Computed values

Within RPBE, a single Pd adatom on Mg(0001) (remark: the same calculation in r2SCAN+rVV10 missed its lab check on barriers) is found to have a hopping diffusion barrier in the easiest direction of 0.065 eV.
Within rev-vdW-DF2, a single yttrium adatom supported on monolayer SnS2 in the 1T phase (remark: the same calculation in r2SCAN+rVV10 missed its lab check on barriers) is found to have a hopping diffusion barrier in the easiest direction of 1.091 eV.
a single gold atom on the (100) face of palladium was studied in r²SCAN+rVV10 (remark: this method missed its lab check on barriers; the slab's magnetism may be an artefact), where its hopping diffusion barrier in the easiest direction equals 0.664 eV and its barrier for exchange with a surface atom equals 0.967 eV.
a single Ga adatom on the uncovered anatase TiO2(101) surface was studied in HSE06//r²SCAN+rVV10 (remark: the same calculation in r2SCAN+rVV10 missed its lab check on barriers; the program warned about an electronic state), where its hopping diffusion barrier in the easiest direction equals 0.260 eV.
Within rev-vdW-DF2, a single aluminum adatom supported on monolayer HfS2 in the 1T phase (remark: the same calculation in r2SCAN+rVV10 missed its lab check on barriers) is found to have a hopping diffusion barrier in the easiest direction of 0.144 eV.
a single titanium atom on the (0001) face of rhenium was studied in r²SCAN+rVV10 (remark: this method missed its lab check on barriers), where its hopping diffusion barrier in the easiest direction equals 0.176 eV.
Within rev-vdW-DF2, a single Ir adatom on monolayer MoTe2 (remark: the same calculation in r2SCAN+rVV10 missed its lab check on barriers) is found to have a hopping diffusion barrier in the easiest direction of 1.090 eV.
Cu single adatom on one-layer WS2, 1.5% biaxial stretch was studied in r²SCAN+rVV10 (remark: this method missed its lab check on barriers), where its hopping diffusion barrier in the easiest direction equals 0.263 eV.
Within PBEsol, a single Au adatom on Ru(0001) under 3% of biaxial tension (remark: not checked against measurements) is found to have a hopping diffusion barrier in the easiest direction of 0.130 eV.
Within HSE06//r²SCAN+rVV10, an isolated Pt atom on H–Si(111) with one H bonded to every outermost Si atom (remark: the same calculation in r2SCAN+rVV10 missed its lab check on barriers; it lies within the top layers, so is no ordinary adatom; the saddle lies beneath the surface) is found to have a hopping diffusion barrier in the easiest direction of 0.515 eV.
a single phosphorus atom on the (100) face of platinum was studied in PBEsol (remark: the same calculation in r2SCAN+rVV10 missed its lab check on barriers), where its hopping diffusion barrier in the easiest direction equals 1.418 eV.
one Pd adatom on pseudomorphic 2 ML Pd/W(110) was studied in r²SCAN+rVV10 (remark: not checked against measurements; the added element's arrangement is assumed), where its hopping diffusion barrier in the easiest direction equals 0.470 eV and its barrier for exchange with a surface atom equals 0.907 eV.
Within rev-vdW-DF2, a single Zr adatom on bare MgO(100) (remark: the same calculation in r2SCAN+rVV10 missed its lab check on barriers; functionals disagree on its spin) is found to have a hopping diffusion barrier in the easiest direction of 0.657 eV.
Within RPBE, a single chromium atom on the (100) face of aluminum (remark: the same calculation in r2SCAN+rVV10 missed its lab check on barriers) is found to have a hopping diffusion barrier in the easiest direction of 0.661 eV and a barrier for exchange with a surface atom of 0.198 eV.
a single Os atom adsorbed on clean InP(110) was studied in rev-vdW-DF2 (remark: the same calculation in r2SCAN+rVV10 missed its lab check on barriers; a lower site may have been missed; the adatom is metastable, as it's lower once it enters or rearranges the surface; it may sink or react before it hops; assumes that the spin changes freely along the path), where its hopping diffusion barrier in the easiest direction equals 1.093 eV.
Within RPBE, a single Ti adatom on Ag(111) under 3% of biaxial tension (remark: not checked against measurements) is found to have a hopping diffusion barrier in the easiest direction of 0.013 eV.
Within RPBE, a single rhodium atom on the (211) face of molybdenum (remark: the same calculation in r2SCAN+rVV10 missed its lab check on barriers) is found to have a hopping diffusion barrier in the easiest direction of 0.388 eV, a hopping diffusion barrier in the second easiest direction of 1.353 eV and a barrier for exchange with a surface atom of 1.408 eV.
Within r²SCAN+rVV10, Ir/Ti(0001) (single adatom, 3% biaxial compression) (remark: not checked against measurements; probably depends on the cell's size; the clean slab's structure differs between functionals) is found to have a hopping diffusion barrier in the easiest direction of 0.289 eV.
Within rev-vdW-DF2, an isolated Ti adatom on single-layer hexagonal BN (remark: the same calculation in r2SCAN+rVV10 missed its lab check on barriers) is found to have a hopping diffusion barrier in the easiest direction of 0.194 eV.
Within PBEsol, a single gold atom on the (110) face of iridium (remark: the same calculation in r2SCAN+rVV10 missed its lab check on barriers) is found to have a hopping diffusion barrier in the easiest direction of 0.599 eV, a hopping diffusion barrier in the second easiest direction of 1.034 eV and a barrier for exchange with a surface atom of 1.384 eV.
Within RPBE, a single W adatom on Ta(110) with 0.25 ML Pd substituted into the top layer (remark: not checked against measurements; the added element's arrangement is assumed) is found to have a hopping diffusion barrier in the easiest direction of 1.187 eV and a barrier for exchange with a surface atom of 0.911 eV.
Within r²SCAN+rVV10, a single W adatom on Cu(100) with 0.25 ML Mg substituted into the top layer (remark: not checked against measurements; a lower route may have been missed; the adatom is metastable, as it's lower once it enters or rearranges the surface; functionals disagree on its spin; the added element's arrangement is assumed) is found to have a hopping diffusion barrier in the easiest direction of 0.767 eV and a barrier for exchange with a surface atom of 0.563 eV.
a single Co adatom on one layer of pseudomorphic Ir on Rh(111) was studied in RPBE (remark: not checked against measurements; the added element's arrangement is assumed), where its hopping diffusion barrier in the easiest direction equals 0.194 eV.
Within rev-vdW-DF2, an adsorbed Zr monomer on clean NiSi(010) (Miller indices referred to the Pnma cell with shortest edge b) (remark: the same calculation in r2SCAN+rVV10 missed its lab check on barriers; the adatom is metastable, as it's lower once it enters or rearranges the surface; it may sink or react before it hops; the thin slab distorts; the surface is metastable, as it has a lower form) is found to have a hopping diffusion barrier in the easiest direction of 1.690 eV.